Computed values

According to r2SCAN+rVV10, the etch step *Ga + *SbH2 + HCl(g) → *Ga-Cl + SbH3(g) (HCl turning SbH2 into SbH3; once the site has reacted with 2 HCl) on clean GaSb(110) (simulation box with 1.58 nm² in-plane area) (remark: not checked against measurements; a higher saddle may lie on the way; the saddle covers only a later part of the step) has an activation barrier (from the adsorbed state) of 0.67 eV and a transition-state energy (relative to the separated reactants) of 0.24 eV.
At the HSE06-D3(BJ)//r2SCAN+rVV10 level, the etch step (*O)2SiCl2 + HCl(g) + H2O(g) → (*O)SiCl3 + *OH + H2O(g) (HCl breaking the Si-O back bond, with H2O as the proton's relay; once the site has reacted with 1 HCl) on amorphous SiO2 with 4.1 OH per nm² (at the Si that starts bonded to O at 1.60, O at 1.61, Cl at 2.02 and Cl at 2.04 Å, whose 1.61 Å bond breaks, 1.45 nm² cell) (remark: r2SCAN+rVV10 missed its lab check on barriers; a proton is already shared or passed in the adsorbed state; one patch of a glass that a learned potential made; one site of one small amorphous model; the surface is metastable, as it has a lower form) shows an activation barrier (from the adsorbed state) of 1.02 eV and an overall barrier (largest rise from any state to a later one, desorption included) of 1.07 eV.
According to ωB97M-V//r2SCAN+rVV10, the etch step COF2(g) → COF (on 1 As) + F (on 1 In) (COF2 breaking its C-F bond) on pristine InAs(110) surface (periodic surface cell, 1.57 nm² in area) (remark: not checked against measurements; a higher saddle may lie on the way; the path starts from an adduct; the saddle covers only a later part of the step) has an activation barrier (from the adsorbed state) of 0.72 eV, a transition-state energy (relative to the separated reactants) of 0.21 eV and an overall barrier (largest rise from any state to a later one) of 0.72 eV.
At the r2SCAN+rVV10 level, the reaction Hf-O + H2 → Hf-H + H-O of one molecule with one Hf-O bond in HfAl2O5 glass (for one 2 Å bond chosen as representative, with 7 O around the Hf under attack and 1 Al plus 2 Hf around the leaving O, at 103° and 121° to the bond) (remark: barely checked against measurements; a learned potential made the glass; probably about 0.2 eV too low, to judge by coupled cluster on molecules; the search is unsure in glasses with a metal; includes the molecule's move from another atom, where it may react more easily; the attacked bond doesn't fully break) shows an activation barrier (from the molecule's lowest state beside the bond) of 1.45 eV.
At the HSE06-D3(BJ)//r2SCAN+rVV10 with a CCSD(T) cluster correction level, the etch step (*Ge)2(*GeH)Si(OH) + HF(g) + HF(g) → (*Ge)2(*GeH)SiF + HF(g) + H2O(g) (HF replacing OH, with a second HF as the proton's relay) on OH/H-terminated Si0.5Ge0.5(100) (OH on Si and H on Ge in each dimer, alternating sides of the row) (Si site with initial bond lengths Si-O 1.66 Å and Si-Ge 2.39, 2.39, 2.46 Å, breaking the 1.66 Å bond, 1.22 nm² cell) (remark: r2SCAN+rVV10 missed its lab check on barriers; one random arrangement of the alloy) shows an activation barrier (from the adsorbed state) of 1.25 eV and an overall barrier (largest rise from any state to a later one, desorption included) of 1.25 eV.
At the rev-vdW-DF2 on r2SCAN+rVV10 geometries level, the reaction Ti-O + H2S → Ti-SH + H-O of one molecule with one Ti-O bond in amorphous TiO2 (at the bond with the lowest transition state found) (remark: barely checked against measurements; a learned potential made the glass; probably about 0.2 eV too low, to judge by coupled cluster on molecules; the search is unsure in glasses with a metal; the molecule may have easier ways to react; the attacked bond doesn't fully break; includes the molecule's move from another atom, where it may react more easily) shows an activation barrier (from the molecule's lowest state beside the bond) of 0.40 eV.
At the ωB97M-V//r2SCAN+rVV10 level, the etch step (*N)2(*NH)Si(NH2) + HCl(g) → (*N)2(*NH)SiCl + NH3(g) (HCl replacing NH2) on β-Si3N4(0001) passivated by 6.0 NH2 and 6.0 NH per nm² (periodic surface cell, 1.50 nm² in area) (remark: r2SCAN+rVV10 missed its lab check on barriers; a higher saddle may lie on the way; the saddle covers only a later part of the step) shows an activation barrier (from the adsorbed state) of 1.76 eV, a transition-state energy (relative to the separated reactants) of 0.80 eV and an overall barrier (largest rise from any state to a later one, desorption included) of 1.76 eV.
At the rev-vdW-DF2//r2SCAN+rVV10 level, the ligand transfer F* + SiCl4 → Cl* + SiFCl3, which hands Cl to a top Ga atom (originally bonded to 5 F; already with 1 Cl in place of as many F) on GaF3(01-12) at its fivefold site (periodic surface cell, 2.01 nm² in area) (remark: r2SCAN+rVV10 missed its lab check on barriers; a higher saddle may lie on the way; other bonds change too; the saddle covers only a later part of the step) shows an activation barrier (from the start of the path) of 0.01 eV and a transition-state energy (relative to the separated reactants) of -0.47 eV.
At the RPBE//r2SCAN+rVV10 level, the etch step *Al + *OH + HF(g) → *Al-F + H2O(g) (HF turning OH into H2O; once the site has reacted with 1 HF) on pristine (1-102) facet of α-Al2O3 (simulation box with 1.22 nm² in-plane area) (remark: not checked against measurements; a lower path may exist) shows an activation barrier (from the adsorbed state) of 0.83 eV, a transition-state energy (relative to the separated reactants) of -0.01 eV and a reverse barrier (from the adsorbed products) of 0.31 eV.
At the rev-vdW-DF2//r2SCAN+rVV10 level, the reaction H2 → H* + H* (dissociative adsorption) on pristine RuO2(110) surface (slab model with a 1.18 nm² lateral cell) (remark: r2SCAN+rVV10 missed its lab check on barriers; its electronic state is in doubt; r2SCAN+rVV10's magnetism here may be an artefact) shows an activation barrier (from the adsorbed state) of 0.35 eV, a transition-state energy (relative to the separated reactants) of -0.16 eV and a reverse barrier of 0.79 eV.
According to HSE06-D3(BJ)//r2SCAN+rVV10, the reaction NH2* + MeOH → OMe* + NH3 (surface group's replacement) on GaN(10-10) with every surface Ga capped by one NH2 and every surface N by one H (simulation box cross-sectional area: 0.99 nm2) (remark: not checked against measurements) has an activation barrier (from the adsorbed state) of 1.04 eV, a transition-state energy (relative to the separated reactants) of 0.40 eV and a reverse barrier (from the adsorbed products) of 1.04 eV.
At the r2SCAN+rVV10 level, the reaction Si4H10(g) → Si2H5* + Si2H5* (dissociative adsorption; the two halves go to facing atoms of two dimer rows) at whichever two nearby dimer atoms give the lowest path (bare Ge and bare Ge) on bare germanium (001) wafer surface, 2×1 reconstructed (slab model with a 2.56 nm² lateral cell) (remark: this method missed its lab check on barriers; a lower path may exist) shows an activation barrier (from the adsorbed state) of 0.88 eV, a transition-state energy (relative to the separated reactants) of 0.01 eV, a reverse barrier of 1.82 eV and an overall barrier (largest rise from any state to a later one) of 0.88 eV.
At the RPBE//r2SCAN+rVV10 level, the etch step (*N)(*O)2Si(OH) + H2O(g) + H2O(g) → (*O)2Si(OH)2 + *NH + H2O(g) (H2O breaking the Si-N back bond, with a second H2O as the proton's relay) on a-Si2N2O (1.7 NH2 nm⁻², 3.4 OH nm⁻², 3.4 NH nm⁻²) (initial d(Si-O) = 1.62, 1.63, 1.63 Å and d(Si-N) = 1.71 Å at the reacting Si, 1.71 Å bond broken, cell area 1.18 nm²) (remark: r2SCAN+rVV10 missed its lab check on barriers; a higher saddle may lie on the way; a lower path may exist; its edge-sharing tetrahedra may be unusually reactive; one patch of a glass that a learned potential made; one site of one small amorphous model; the surface is metastable, as it has a lower form) shows an activation barrier (from the adsorbed state) of 1.93 eV, a transition-state energy (relative to the separated reactants) of 1.42 eV and a reverse barrier (from the adsorbed products) of 1.35 eV.
According to RPBE//r2SCAN+rVV10, the reaction OH* + H* → O* + H2(g) (elimination from an adsorbed fragment; the group's H leaves with the other site's H, and its O atom bonds to that site) at two neighbouring top atoms (Al-OH and Al-H) on otherwise H-terminated AlN(0001) (75% H coverage of the top-layer atoms, lateral cell area 1.00 nm²) (remark: not checked against measurements; the surface rearranged as it relaxed) has an activation barrier (from the start of the path) of 0.72 eV and a reverse barrier (from the adsorbed products) of 0.42 eV.
According to ωB97M-V//r2SCAN+rVV10, the reaction C2H2(g) → C2H2* (addition to dangling bonds; one C atom bonds to the bare site) at a bare Si atom on otherwise H-terminated 3C-SiC(001)-(2×1) surface (next to an H-covered Si atom, in-plane cell area 1.52 nm²) (remark: r2SCAN+rVV10 missed its lab check on barriers) has an activation barrier (from the adsorbed state) of 0.20 eV, a transition-state energy (relative to the separated reactants) of -0.01 eV, a reverse barrier of 1.04 eV and an overall barrier (largest rise from any state to a later one) of 0.20 eV.
According to HSE06-D3(BJ)//r2SCAN+rVV10, the reaction NH3(g) + C2H5* → NH2* + C2H6(g) (exchange with a surface group; the molecule's H atom bonds to the surface group's C atom, and the rest of the molecule stays on the surface) at a surface In atom on otherwise bare InN(11-20) (next to an H-covered N atom, in-plane cell area 1.40 nm²) (remark: not checked against measurements; the barrier may be largely the molecule's release from another site) has an activation barrier (from the adsorbed state) of 1.85 eV, a transition-state energy (relative to the separated reactants) of 0.20 eV and a reverse barrier (from the adsorbed products) of 0.45 eV.
According to HSE06-D3(BJ)//r2SCAN+rVV10, the etch step O3(g) → O (on 1 Se) + O2 (near the surface, with no covalent bond to it) (O3 breaking its O-O bond) on monolayer WSe2 (1.51 nm² cell) (remark: not checked against measurements; a spin crossing wasn't calculated; its electronic state is in doubt) has an activation barrier (from the adsorbed state) of 0.90 eV, a reverse barrier of 2.22 eV and an overall barrier (largest rise from any state to a later one) of 0.90 eV.
At the ωB97M-V//r2SCAN+rVV10 level, the reaction N-H* + SiH2Cl2 → N-SiH2Cl* + HCl (first ligand exchange) on silicon (100)-(2×1) surface passivated with one NH2 and one H per dimer, NH2 groups in a line on one side of the dimer row (slab model with a 1.18 nm² lateral cell) (remark: r2SCAN+rVV10 missed its lab check on barriers; a barrierless path may exist; a lower path may exist; the saddle covers only part of the step) shows an activation barrier (from the adsorbed state) of 0.32 eV.
According to RPBE//r2SCAN+rVV10, the reaction TiCl4 → TiCl3* + Cl* (dissociative adsorption) on clean (111) surface of Pd (slab model with a 1.05 nm² lateral cell) (remark: r2SCAN+rVV10 missed its lab check on barriers; its electronic state is in doubt) has an activation barrier (from the adsorbed state) of 0.18 eV, a transition-state energy (relative to the separated reactants) of 0.50 eV, a reverse barrier of 0.41 eV and an overall barrier (largest rise from any state to a later one) of 0.50 eV.
According to HSE06-D3(BJ)//r2SCAN+rVV10, the ligand transfer F* + Zn(CH3)2 → CH3* + ZnF(CH3), which hands CH3 to a top In atom (originally bonded to 6 F) on InF3(01-12) surface (periodic surface cell, 1.17 nm² in area) (remark: r2SCAN+rVV10 missed its lab check on barriers; a barrierless path may exist; a lower path may exist; the saddle may be that of another motion) has an activation barrier (from the adsorbed state) of -0.03 eV, a transition-state energy (relative to the separated reactants) of -0.33 eV and a reverse barrier (from the adsorbed products) of 0.95 eV.
At the r2SCAN+rVV10 level, the etch step *RuO3 + *F → RuO3F(g) (the Ru is an adatom, and takes F from the terrace) on Ru(10-10) bearing 4.4 terrace F per nm² (periodic surface cell, 0.92 nm² in area) (remark: not checked against measurements; its electronic state is in doubt; r2SCAN+rVV10's magnetism here may be an artefact; the saddle may be that of another motion) shows an activation barrier of 0.20 eV and a reverse barrier (from the adsorbed products) of 0.47 eV.
According to r2SCAN+rVV10, the reaction H2S(g) → SH* + H* (dissociative adsorption; SH goes to the Ga atom and H to the As atom) at two bonded surface atoms (bare Ga and bare As) on clean GaAs(111)A-2×2 (1.66 nm² cell) (remark: this method missed its lab check on barriers) has an activation barrier (from the adsorbed state) of 0.65 eV, a transition-state energy (relative to the separated reactants) of 0.20 eV and a reverse barrier of 0.88 eV.
According to ωB97M-V//r2SCAN+rVV10, the ligand transfer F* + SiF2Cl2 → Cl* + SiF3Cl, which hands Cl to a top Li atom (originally bonded to 5 F) on LiF(100) surface (periodic surface cell, 1.18 nm² in area) (remark: r2SCAN+rVV10 missed its lab check on barriers; a lower path may exist) has an activation barrier (from the adsorbed state) of 0.79 eV, a transition-state energy (relative to the separated reactants) of 0.38 eV, a reverse barrier (from the adsorbed products) of 0.96 eV and an overall barrier (largest rise from any state to a later one, desorption included) of 0.79 eV.
At the RPBE//r2SCAN+rVV10 level, the reaction As (adatom) + P (top layer) → As (top layer) + P (adatom) (an adatom's exchange into the top layer) on clean GaP (110) facet (slab model with a 1.25 nm² lateral cell) (remark: not checked against measurements) shows an activation barrier of 0.92 eV and a reverse barrier of 0.59 eV.